Calculated properties

compound  case  theory  remark  smallest-magnitude principal value of the ¹³C hyperfine tensor [MHz]  A(¹³C) principal value (second largest in magnitude) [MHz]  ¹³C hyperfine principal value Azz (largest in magnitude) [MHz]  core polarisation term of the ¹³C isotropic HFCC [MHz]
cubic diamond (carbon)  defect pair of magnesium at a substitutional site and the vacancy, charge +1, spin 3/2, about C2h symmetry, nucleus: C with 4 C at 1.54 to 1.56 Å, 4.46 Å from the atom with the most spin, mean of 8 alike  DFT-HSE06  a state with opposed spins is lower; the ground state is unsure  4.47  4.56  7.18  -0.71
4H-carborundum  molybdenum in an interstitial position, 4H polytype, charge +3, spin 3/2, about C3v symmetry, nucleus: C with 4 Si at 1.76 to 1.89 Å, 4.02 Å from the atom with the most spin, mean of 3 alike  DFT-HSE06  the ground state is unsure  2.27  2.51  5.42  -0.95